DFT results

Crystal; Space group; Method; Result; measured
La3Ti4O12; Pnma; r2SCAN; "volumetric mass density 5.68 g cm⁻³; E_compound − E_competing phases 4 meV/atom; cohesive energy 6.98 eV/atom; N(EF) 0.20 per eV per atom"; -
ZrNb2AlC2; Cmcm; r2SCAN; "volumetric mass density 6.40 g cm⁻³; E_compound − E_competing phases 17 meV/atom; cohesive energy 6.95 eV/atom; N(EF) 0.34 per eV per atom"; -
ZnBe3O4; Pmn2_1; r2SCAN; "volumetric mass density 4.10 g cm⁻³; cohesive energy 5.62 eV/atom"; -
MgAl2O4 spinel; -; r2SCAN; "volumetric mass density 3.58 g cm⁻³; E_compound − E_competing phases -41 meV/atom; cohesive energy 6.15 eV/atom"; density 3.55 g/cm³ (spinel, given as specific gravity), cohesive energy 6.101 eV per atom
HfO(OH)2; P2_1/c; r2SCAN; "volumetric mass density 7.20 g cm⁻³; E_compound − E_competing phases 43 meV/atom; cohesive energy 5.64 eV/atom"; -
CsBaZn[B(OH)4]F4; I-4; r2SCAN; "volumetric mass density 3.70 g cm⁻³; E_compound − E_competing phases 57 meV/atom; cohesive energy 4.43 eV/atom"; -
Hf3Zr3BeGe2; P-62m; r2SCAN; "volumetric mass density 9.21 g cm⁻³; E_compound − E_competing phases 3 meV/atom; cohesive energy 5.86 eV/atom; N(EF) 1.08 per eV per atom"; -
Zr3SiB5; P-62m; r2SCAN; "volumetric mass density 5.85 g cm⁻³; E_compound − E_competing phases 140 meV/atom; cohesive energy 6.71 eV/atom; N(EF) 0.22 per eV per atom"; -
V4N; P3_121; r2SCAN; "volumetric mass density 6.19 g cm⁻³; E_compound − E_competing phases 111 meV/atom; cohesive energy 5.25 eV/atom; N(EF) 0.83 per eV per atom"; -
ScTi3V4W4B8C4; Pmm2; r2SCAN; "volumetric mass density 8.68 g cm⁻³; E_compound − E_competing phases 30 meV/atom; cohesive energy 6.94 eV/atom; N(EF) 0.40 per eV per atom"; -
Y2CTe; P6_3/mmc; r²SCAN+rVV10; "volumetric mass density 5.93 g cm⁻³; E_compound − E_competing phases -39 meV/atom; cohesive energy 5.84 eV/atom; N(EF) 0.10 per eV per atom"; -
Ta3C; C2/m; r2SCAN; "volumetric mass density 15.19 g cm⁻³; E_compound − E_competing phases 120 meV/atom; cohesive energy 8.28 eV/atom; N(EF) 0.44 per eV per atom"; -